Computed values

oxygen interstitial near the heterointerface of an amorphous HfO2 film on amorphous InGaZn4O7, interface 2, depth 1.6 Å (a-HfO2), coordinated by 1 O at charge +2 and by 1 Hf, 1 In, 2 Zn at charge -2 / r2SCAN (remark: one site in one model; shallow levels aren't counted; the defect moves or rebonds away from this site; its depth differs with its charge) / stable charge with the Fermi level at the VBM of amorphous InGaZn4O7: 1 e / stable charge with the Fermi level at the CBM of amorphous InGaZn4O7: -2 e